First-principles data

Sn3Te2Se in P-3m1 by MS1 => cell volume per atom 30.0 Å3/atom